Computed values

InGaY4N6 in Cm by PBEsol => electron band mass 0.25 m_e
Ag2HfBr4Cl2 in C2/m, No. 12 by r²SCAN+D3(BJ) (remark: doubtful) => electron band mass 1.01 m_e
Ba2SrPbS4 in P2/m, No. 10 by PBEsol (remark: doubtful) => electron band mass 0.47 m_e
Li2GaRhO4 in P2/m by N12 => electron band mass 1.10 m_e
Ba3AsCl3 in Pm-3m, No. 221 by LDA => electron band mass 0.33 m_e
Na2Ga2SSe3 in C2, No. 5 by HISS => electron band mass 0.25 m_e
RbTlGe2Cl6 in R3, No. 146 by PBEsol => electron band mass 0.50 m_e
Pb2CaS3 in P-3m1 by LDA => electron band mass 0.20 m_e
KHClI in Pm, No. 6 by r2SCAN => electron band mass 0.43 m_e
Ca3SbBrCl2 in P4/mmm by WC => electron band mass 0.37 m_e
HgZn3STe3 in Amm2, No. 38 by r²SCAN+rVV10 => electron band mass 0.08 m_e
Ba4SiGeS4Se4 in Pm, No. 6 by r2SCAN => electron band mass 0.69 m_e
PtTeF2 in P2_1/m, No. 11 by SCAN+rVV10 => electron band mass 0.43 m_e
Sn4PbSeTe4 in R3m, No. 160 by HSE12 => electron band mass 0.18 m_e
KNaTl2O2 in Cm, No. 8 by PBEsol => electron band mass 0.38 m_e
KVBr4Cl2 in I-4m2, No. 119 by PBEsol (remark: doubtful) => electron band mass 1.92 m_e
RbBaSb in F-43m by r2SCAN => electron band mass 0.24 m_e
YScSbAsO8 in I-4m2, No. 119 by LDA => electron band mass 0.52 m_e
Sn2Si7Ge in Cm, No. 8 by HSEsol => electron band mass 0.26 m_e
KLiZnTe2 in I-4m2, No. 119 by HSE06 => electron band mass 0.19 m_e
Cu2HgBr2ClI in P1, No. 1 by GFN1-xTB (tight binding) => electron band mass 0.31 m_e
Ba2C2Te in C2/m, No. 12 by HISS => electron band mass 0.45 m_e
SrMgTe2 in R-3m, No. 166 by MGGAC => electron band mass 0.39 m_e
Ag2SiTe3 in Cmc21 by LDA => electron band mass 0.08 m_e